Simulation summary

1. Sc2SbSe (P-6m2), (11-20) surface, 5.9 Å film: HSE DOS within ~0.2 eV of EF 0.340 states/eV per atom
2. HfZrTi2N4 (P4mm), (110) surface, 6.6 Å film: HSE theoretical band gap 0.0 eV
3. LiGaPb2O6 (P-31m, No. 162), (10-10)-oriented surface, 9.3 Å film: r²SCAN surface energy σ 1.2 J m⁻²
4. ZrAgAl (P-62m, No. 189): HSE DOS within ~0.2 eV of EF 0.258 states/eV per atom
5. L12 CoPt3, (111)-oriented surface, 8.8 Å film: optB88-vdW DOS within ~0.2 eV of EF 1.606 states/eV per atom, near-EF spin polarization -51.00 %, max. atomic spin moment ms 2.000 μ_B
6. InSbTe3 (Pnma), sheet, 3 layers: r²SCAN+rVV10+SOC directionally averaged hole effective mass (harmonic mean) 0.359 m_e
7. Ca3Al2Si2 (Immm, No. 71): r²SCAN enthalpy of formation -0.5 eV/atom
8. KSrRhH6 (F-43m, No. 216), (110)-oriented surface, 5.4 Å film: HSE film thickness measured between the outermost atomic centers 4.674 Å, shortest interatomic contact 1.640 Å
9. Mg3SnSe4 (I-42m, No. 121), (100)-oriented surface, 6.1 Å film: r²SCAN EA 4.2 eV
10. Ag3TaSSe3 (R3m, No. 160): HSE electron band mass 0.60 m_e
11. NiNb2S4Se2 (C2/m, No. 12), nanosheet, 1 layer: HSE06+D3(BJ) (remark: doubtful: it includes the strain energy of another functional's geometry) enthalpy of formation -0.8 eV/atom
12. AgIBr2 (C2/m, No. 12): sX-LDA theoretical band gap 1.1 eV
13. CsClF2 (C2/m, No. 12): r²SCAN theoretical direct band gap 4.288 eV
14. Sr2TeSeV4O16 (C2/m, No. 12): HSE optical transition energy (median) 6.859 eV
15. LiMgAs (F-43m): DD-r²SCANH theoretical band gap 2.3 eV
16. CaThI6 (C2/m, No. 12), nanosheet, 2 layers: HSE06+D3(BJ) EA 3.5 eV
17. Ag2CdSiS4 (Pmn21, No. 31), Ga replacing Cd, 1 in 4: SCAN+rVV10 total magnetization of the cell 0.998 μ_B, max. atomic spin moment ms 0.296 μ_B
18. MnNi14As (P4/mmm): GGA-PBEsol DOS within ~0.4 eV of EF 1.399 states/eV per atom, near-EF spin polarization -35.18 %, max. atomic spin moment ms 3.048 μ_B
19. In6GaTe4Se3 (Cm), neutral Se-on-Te antisite (site 2 of 4), 42-atom cell, from the pure elements: optB88-vdW (remark: doubtful: it includes the strain energy of another functional's geometry) formation energy E_f -0.5 eV
20. Ba3Mg4La (P4/mmm, No. 123), Ca replacing La, 1 in 4: r²SCAN+D3(BJ)-ATM DOS within ~0.4 eV of EF 0.925 states/eV per atom
21. spinel cadmium indate (Fd-3m, No. 227), Co replacing In, 12.5% Co: r²SCAN theoretical maximum bandgap in the neighbourhood of the Fermi energy 0.785 eV, theoretical energy separation between the highest filled and lowest empty states 0.785 eV
22. Y3NiIn5 (P31m): HSE DOS within ~0.4 eV of EF 0.284 states/eV per atom
23. Ca3Ag2Zn (Cmmm, No. 65): DFT-LDA DOS within ~0.2 eV of EF 0.792 states/eV per atom
24. NbVW (Imma, No. 74), neutral vacancy on the W sublattice, 36-atom cell, from the pure elements: HSE (remark: doubtful: it includes the strain energy of another functional's geometry) formation energy E_f 4.2 eV
25. CoTi2S4 (C2/m, No. 12), (001)-oriented surface, 10.2 Å film: GGA-PBEsol DOS within ~0.2 eV of EF 0.535 states/eV per atom
26. Ag2In (Pnma, No. 62), (010)-oriented surface, 6.3 Å film: DFT-LDA (remark: doubtful: it includes the strain energy of another functional's geometry) surface energy σ 1.0 J m⁻²
27. TiAlN (I-4m2, No. 119), (100)-oriented surface, 8.3 Å film: GGA-PBEsol DOS within ~0.2 eV of EF 0.636 states/eV per atom
28. Ti8In19Hg (Cmmm, No. 65): DFT-LDA (remark: doubtful: the average over energy may be far from the value at the Fermi level itself, and can even change the other way) DOS within ~0.4 eV of EF 0.715 states/eV per atom
29. strontium carbonate (SrCO3) (R32, No. 155): r²SCAN (remark: doubtful) directionally averaged hole effective mass (harmonic mean) 2.783 m_e
30. epsilon-Fe2N-type tungsten semicarbide, Na replacing W, 1 in 18: DFT-LDA (remark: doubtful: it includes the strain energy of another functional's geometry) substitutional energy 1.8 eV
31. Sr2SbBr (I41/amd, No. 141), (100)-oriented surface, 9.7 Å film: HISS+SOC ionisation energy 3.9 eV
32. BaSrPt (F-43m, No. 216), (110)-oriented surface, 21.0 Å film: r²SCAN surface energy σ 0.5 J m⁻²